DFT results

compound	case	method	Cl-C separation at the saddle point (bond broken in the reaction) [angstrom]	lower limit of the imaginary vibrational frequency at the transition state [cm-1]
clean zincblende ZnS(110)	etch step CH3Cl(g) → CH3 (on 1 S) + Cl (on 1 Zn) (CH3Cl breaking its C-Cl bond), 1.22 nm^2 surface supercell	r2SCAN+rVV10	2.30	408